First-principles data

Calculations on CdZnO2 (R3m) with DFT (PBEsol) yield an energy relative to the Cm ordering with 61% unlike pairs of 28.20 meV atom⁻¹.